When zirconium replacing hafnium neighboring barium replacing hafnium in monoclinic HfO<sub>2</sub> (#14) (charge -1, spin 1/2, about C1 symmetry, nucleus: Ba with 8 O at 2.38 to 3.28 Å, part of the defect, 4.43 Å from the atom with the most spin) is calculated with DFT-HSE06 (remark: this charge is never the stable one), the C<sub>Q</sub>(¹³⁷Ba) is -118 MHz, the EFG asymmetry parameter η is 0.73, the spin-up minus spin-down electron count in the atom's Voronoi cell is 0.023 electrons, the PAW-sphere s spin population of the atom is 0.002 electrons, the PAW-sphere p spin population of the atom is 0.016 electrons and the integrated d spin density inside the atomic PAW sphere is 0.008 electrons.